According to r2SCAN+rVV10, a (311)-oriented NaCl-type mercury(II) telluride surface (remark: perhaps lowered by a distortion) has a surface energy of 0.39 J/m².

According to r2SCAN, a (023)-oriented Pd5Ge surface [C2/m, #12] has a surface energy of 1.42 J/m².

At the r2SCAN level, a (21-30)-oriented YRh5 surface [P6/mmm, #191] shows a surface energy of 2.04 J/m².

At the PBEsol level, the (211) surface of MgTiIn2 [P4/mmm] shows a surface energy of 1.11 J/m².

At the r2SCAN level, a (111)-oriented SrGa4O7 surface [C2/c, #15] shows a surface energy of 1.10 J/m².

At the r2SCAN level, a (321)-oriented Co9Ge4B2 surface [I-42m, #121] shows a surface energy of 1.89 J/m².

At the r2SCAN+rVV10 level, the (001) surface of VTe [P4/nmm] shows a surface energy of 0.18 J/m².

At the r2SCAN level, the (011) surface of AgCuVO4 [Pnma] shows a surface energy of 0.59 J/m².

At the r2SCAN level, the (10-17) surface of Mn3Co3Ga2 [R3m] shows a surface energy of 2.23 J/m².

At the r2SCAN level, a (310)-oriented Na2HgGeTe4 surface [I-42m, #121] shows a surface energy of 0.24 J/m².

According to r2SCAN, a (110)-oriented Cd2Ru2O7 surface [Fd-3m, #227] has a surface energy of 1.32 J/m².

According to r2SCAN, a (100)-oriented Ta2Pt3Se8 surface [Pbam, #55] has a surface energy of 0.19 J/m².

According to r2SCAN, a (311)-oriented Cu4AgSn surface [F-43m, #216] has a surface energy of 1.25 J/m².

According to r2SCAN, a (310)-oriented Th5BS4 surface [I4/m, #87] has a surface energy of 1.00 J/m².

According to r2SCAN, a (211)-oriented Co2NiGe2 surface [Pmma, #51] has a surface energy of 1.76 J/m².

At the r2SCAN level, a (201)-oriented LaSnO surface [P4/nmm, #129] shows a surface energy of 0.71 J/m².